Computed values

Sr2GeN2 [Cmce] | DFT (r2SCAN) | principal EFG component V_zz at the Ge site: 19.8 ×10²¹ V/m² | electric field gradient asymmetry η at the germanium nucleus: 0.28 | magnitude of C_Q(Ge): 94.0 MHz | highest ν_NQR(Ge): 15.6 MHz
tetragonal intermetallic ScMgSn [No. 129] | DFT (r2SCAN) | principal EFG component V_zz at the Sc site: -0.05 ×10²¹ V/m² | electric field gradient asymmetry η at the scandium nucleus: 0.00 | magnitude of C_Q(Sc): 0.281 MHz | highest ν_NQR(Sc): 0.060 MHz | principal EFG component V_zz at the Mg site: -0.54 ×10²¹ V/m² | electric field gradient asymmetry η at the magnesium nucleus: 0.00
orthorhombic lanthanum nickel boride LaNi3B [No. 74] | DFT (r2SCAN) | principal EFG component V_zz at the La site: 4.97 ×10²¹ V/m² | electric field gradient asymmetry η at the lanthanum nucleus: 0.73 | magnitude of C_Q(La): 24.8 MHz | highest ν_NQR(La): 5.00 MHz | principal EFG component V_zz at the B site: -0.66 ×10²¹ V/m² | electric field gradient asymmetry η at the boron nucleus: 0.39
rhombohedral rubidium thallium aluminum chloride RbTlAl2Cl8 [No. 148] | r2SCAN+rVV10 | principal EFG component V_zz at the Al site: -0.196 ×10²¹ V/m² | electric field gradient asymmetry η at the aluminum nucleus: 0.00 | magnitude of C_Q(Al): 0.694 MHz | highest ν_NQR(Al): 0.208 MHz